Calculated properties

Compound	Symmetry	Method	Remark	ΔH_mix relative to Ca₃V₂O₈ (C2/m) and Sr₃V₂O₈ (C2/m) [meV/atom]
monoclinic SrCa₂V₂O₈	C2/m, no. 12	PET-OMat-S (machine-learned potential)	doubtful: the cell and its end members may not have kept one structure	2.052
monoclinic Sr₂CaV₂O₈	Cm, no. 8	DFT (LDA)	doubtful: it includes the strain energy of another functional's geometry	4.782